Computed values

Q: What does HSE06 at r²SCAN's lattice give for substitutional Au neighboring substitutional B in Si (charge 0, Cs but nearly C3v symmetry, local vibrational mode: the 2nd highest of 2) (remark: the ground state's spin is unsure; another spin is lower in r2SCAN)?
A: The harmonic wavenumber (64-site cell, one k-point) is 648 cm-1.

Task: estimate the PBEsol result for the band of the O-H stretch of OH bonded to Si (2 modes per cell) at the reacting site before the step O-H* + Ru(EtCp)(dmpd) → O-Ru(EtCp)* + Hdmpd (dmpd = 2,4-dimethylpentadienyl) on hydroxylated α-cristobalite SiO2(101) (single silanols, 4.9 OH/nm²) (in-plane cell area of 1.6 nm²) (remark: such values missed their lab check in r2SCAN+rVV10).
Answer: harmonic wavenumber (intensity-weighted mean) 3588 cm-1

Q: What does RPBE at r²SCAN's lattice give for substitutional C on the O site in rutile SnO2 (charge +2, C1 symmetry, local vibrational mode: the 2nd highest of 3, mainly a stretch of O-C) (remark: its lab check passed, but had no case like this)?
A: The harmonic wavenumber is 1235 cm-1.

Task: estimate the RPBE result for an O interstitial in Ge (at the measured lattice, charge 0, C1 but nearly C2 symmetry, local vibrational mode: the 2nd highest of 2).
Answer: harmonic wavenumber (64-site cell, one k-point) 420 cm-1

Task: estimate the RPBE at r²SCAN's lattice result for Si on Ga's site next to interstitial N in wurtzite GaN (P63mc) (charge 0, Cs symmetry, local vibrational mode: the 2nd highest of 11).
Answer: harmonic wavenumber 937 cm-1

Task: estimate the PBEsol result for the band of the Si-H stretch of SiH bonded to three N (9 modes per cell) on β-Si3N4(0001) with 6.0 Si-H and 6.0 NH per nm² (in-plane cell area of 1.5 nm²) (remark: such values missed their lab check in r2SCAN+rVV10).
Answer: harmonic wavenumber (intensity-weighted mean) 2146 cm-1

Q: What does rev-vdW-DF2 give for the band of the O-H stretch of hydrogen-bonded OH bonded to two Hf (3 modes per cell) on HfO2(-111) (monoclinic, hydroxylated, terminal OH 2.3/nm², bridging OH 2.3/nm²) (in-plane cell area of 1.3 nm²) (remark: such values missed their lab check in r2SCAN+rVV10)?
A: The harmonic wavenumber (intensity-weighted mean) is 2946 cm-1.

Q: What does PBEsol at r²SCAN's lattice give for substitutional N on the C site neighboring a N interstitial in 4H-SiC (4H polytype, charge 0, Cs symmetry, local vibrational mode: the 2nd highest of 5)?
A: The harmonic wavenumber is 1049 cm-1.

Q: What does r2SCAN give for substitutional Si on the Al site neighboring an Al vacancy in AlN (charge -1, C1 symmetry, local vibrational mode: the only one, mainly a stretch of N-Si)?
A: The harmonic wavenumber is 977 cm-1, the harmonic wavenumber (³⁰Si in place of ²⁸Si at the defect's Si) is 970 cm-1 and the harmonic wavenumber (¹⁵N in place of ¹⁴N at an N 1.68 Å from the defect's Si) is 955 cm-1.

Task: estimate the RPBE result for interstitial H next to interstitial H in h-BN (P63/mmc) (at the measured lattice, charge 0, nearly C2h symmetry, local vibrational mode: the only one, mainly a stretch of H-H).
Answer: harmonic wavenumber 4413 cm-1

Task: estimate the ωB97X-D3(BJ) result for gaseous TaH2F⁻ (quartet, anion of: fluorodihydridotantalum) (remark: a ground state's spin is unsure).
Answer: harmonic wavenumber (mode 1 of 6 in ascending order) 240 cm-1, harmonic wavenumber (mode 2 of 6 in ascending order) 346 cm-1, harmonic wavenumber (mode 3 of 6 in ascending order) 407 cm-1, harmonic wavenumber (mode 4 of 6 in ascending order) 547 cm-1, harmonic wavenumber (mode 5 of 6 in ascending order) 1570 cm-1 and harmonic wavenumber (mode 6 of 6 in ascending order) 1617 cm-1

Task: estimate the PBEsol result for the band of the O-H stretch of hydrogen-bonded OH bonded to two Al and Hf (2 modes per cell) at the reacting site after the step O-H* + Hf(MeCp)2Me(OMe) → O-Hf(MeCp)2(OMe)* + CH4 on hydroxyl-terminated α-Al2O3(0001) (15.3 μ-OH/nm²) (in-plane cell area of 1.4 nm²) (remark: such values missed their lab check in r2SCAN+rVV10; the product may have lower forms).
Answer: harmonic wavenumber (intensity-weighted mean) 3246 cm-1

Q: What does r²SCAN+rVV10 give for the band of the symmetric Mo-O stretch of O bonded to three Mo (mixed with the motion of the slab's own bonds; 8 modes per cell) on Mo(110), with half a layer of O in threefold hollows (2×1) (in-plane cell area of 1.1 nm²) (remark: such values missed their lab check in r2SCAN+rVV10)?
A: The harmonic wavenumber (intensity-weighted mean) is 600 cm-1.

Task: estimate the ωB97X-D3(BJ) result for gaseous CrOCl⁻ (quintet, anion of: chlorooxochromium).
Answer: harmonic wavenumber (mode 1 of 3 in ascending order) 119 cm-1, harmonic wavenumber (mode 2 of 3 in ascending order) 329 cm-1 and harmonic wavenumber (mode 3 of 3 in ascending order) 873 cm-1